Computed values

[rev-vdW-DF2] (101) surface of α-cristobalite SiO₂ with 4.9 Q³ silanols/nm², band of the O-H stretch of OH bonded to Si (one mode per cell) at the reacting site before the step In-O-H* + HfCl4 → In-O-HfCl3* + HCl (earlier: InMe3 binds at O-H and loses Me as CH4, then H2O replaces the grafted group's Me with OH, releasing CH4 (twice)), 1.6 nm² per periodic cell (remark: such values missed their lab check in r2SCAN+rVV10): harmonic frequency ω = 3666 cm-1